Formula; System; Theory; Remark; Result
a-InGaZnO (In:Ga:Zn = 1:3:6); "Zn atom (bonded to 4 O; 3.68 Å from the defect) (the lower in coupling of 2 such) at an O vacancy holding one H (charge -1; as H on metal; the missing O was bonded to 1 Ga and 3 Zn; nearest metals Zn at 1.4 Å, Zn at 1.4 Å, Zn at 1.6 Å, Zn at 3.4 Å and Zn at 3.4 Å)"; LAK on r2SCAN geometries; "such values missed their lab check; a learned potential made the glass; metals trap two of the electrons, and in HSE06 such forms are almost never as stable as charge +1"; zinc-67 quadrupolar coupling C_Q 19.9 MHz
amorphous InGaZnO₄; Zn atom (bonded to 4 O at 1.89 to 2.14 Å), defect-free, quenched sample 6; HSE06 on r2SCAN geometries; "such values missed their lab check; a learned potential made the glass"; zinc-67 quadrupolar coupling C_Q 20.7 MHz
Ga-Zn-O in the amorphous phase (Ga:Zn at. ratio 1:5); "Zn atom (bonded to 4 O; 2.67 Å from the defect) at interstitial H (charge +1; as a hydroxyl; nearest metals Zn at 2.3 Å, Zn at 2.4 Å, Zn at 2.5 Å, Zn at 2.7 Å and Zn at 2.7 Å)"; r2SCAN meta-GGA; "such values missed their lab check; a learned potential made the glass; includes a lasting rearrangement of the glass; the sign means little, as η is near 1"; "zinc-67 quadrupolar coupling C_Q 17.2 MHz; η (EFG) 0.97"
amorphous In-Ga-Zn oxide (In:Ga:Zn = 1:1:2); "Zn atom (bonded to 3 O; 2.95 Å from the defect) at interstitial H (charge +1; as a hydroxyl; nearest metals Zn at 2.4 Å, Zn at 2.6 Å, Zn at 2.9 Å, In at 2.9 Å and In at 3.4 Å)"; LAK on r2SCAN geometries; "such values missed their lab check; a learned potential made the glass"; zinc-67 quadrupolar coupling C_Q 52.5 MHz
In-Zn-O in the amorphous phase (In:Zn at. ratio 1:3); "Zn atom (bonded to 3 O; to 4 O without the defect; 2.51 Å from the defect) at an O vacancy holding two H (charge +2; as one H on metal and a hydroxyl; the missing O was bonded to 1 In and 3 Zn; nearest metals Zn at 1.9 Å, Zn at 1.9 Å, In at 2.4 Å, Zn at 2.5 Å and Zn at 3.0 Å)"; HSE06 on r2SCAN geometries; "such values missed their lab check; a learned potential made the glass"; zinc-67 quadrupolar coupling C_Q 49.1 MHz
a-InGaZnO (In:Ga:Zn = 1:3:2); "Zn atom (bonded to 5 O; to 4 O without the defect; 3.46 Å from the defect) at an O vacancy (charge +2; the missing O was bonded to 3 Ga; nearest metals Ga at 1.7 Å, Ga at 1.9 Å, Zn at 3.1 Å, Zn at 3.3 Å and Ga at 3.4 Å)"; LAK on r2SCAN geometries; "such values missed their lab check; a learned potential made the glass; includes a lasting rearrangement of the glass"; zinc-67 quadrupolar coupling C_Q -19.3 MHz
In-Zn-O in the amorphous phase (In:Zn at. ratio 1:1); "Zn atom (bonded to 4 O; to 5 O without the defect; 1.91 Å from the defect) at an O vacancy (charge 0; the missing O was bonded to 1 In and 3 Zn; nearest metals Zn at 1.4 Å, Zn at 1.8 Å, Zn at 1.9 Å, In at 2.3 Å and Zn at 3.0 Å)"; LAK on r2SCAN geometries; "such values missed their lab check; a learned potential made the glass"; zinc-67 quadrupolar coupling C_Q 6.6 MHz
amorphous In-Ga-Zn oxide (In:Ga:Zn = 1:1:4); "Zn atom (bonded to 4 O; 3.64 Å from the defect) at an O vacancy holding two H (charge +2; as one H on metal and a hydroxyl; the missing O was bonded to 2 Ga and 1 Zn; nearest metals Ga at 1.8 Å, Zn at 1.9 Å, Ga at 2.0 Å, Ga at 3.2 Å and Ga at 3.4 Å)"; LAK on r2SCAN geometries; "such values missed their lab check; a learned potential made the glass"; zinc-67 quadrupolar coupling C_Q -18.6 MHz
In-Zn-O in the amorphous phase (In:Zn at. ratio 1:5); "Zn atom (neighbours O at 1.99, 2.00 and 2.04 Å; H at 1.66 Å; nearest metal Zn at 2.97 Å; 1.66 Å from the defect) at interstitial H (charge -1; as H on metal; nearest metals Zn at 1.7 Å, Zn at 1.7 Å, In at 2.7 Å, In at 3.0 Å and Zn at 3.0 Å)"; r2SCAN meta-GGA; "such values missed their lab check; a learned potential made the glass; usually not the lowest form at this charge"; "zinc-67 quadrupolar coupling C_Q -18.1 MHz; η (EFG) 0.48"
In-Zn-O in the amorphous phase (In:Zn at. ratio 2:1); "Zn atom (bonded to 4 O; 3.41 Å from the defect) at interstitial H (charge -1; as H on metal; nearest metals In at 1.8 Å, In at 1.9 Å, Zn at 2.9 Å, In at 3.0 Å and Zn at 3.4 Å)"; LAK on r2SCAN geometries; "such values missed their lab check; a learned potential made the glass; usually not the lowest form at this charge"; zinc-67 quadrupolar coupling C_Q 17.5 MHz
a-InGaZnO (In:Ga:Zn = 1:2:1); "Zn atom (bonded to 4 O; 3.63 Å from the defect) at an O vacancy holding one H (charge +1; as H on metal; the missing O was bonded to 1 In, 2 Ga and 1 Zn; nearest metals Ga at 1.8 Å, Ga at 2.1 Å, In at 2.2 Å, Zn at 2.4 Å and Zn at 3.6 Å)"; HSE06 on r2SCAN geometries; "such values missed their lab check; a learned potential made the glass"; zinc-67 quadrupolar coupling C_Q -23.4 MHz
amorphous In-Ga-Zn oxide (In:Ga:Zn = 3:1:2); Zn atom (bonded to 4 O at 1.89 to 2.39 Å), defect-free, quenched sample 3; r2SCAN with semicore states; "such values missed their lab check; a learned potential made the glass"; zinc-67 quadrupolar coupling C_Q 42.4 MHz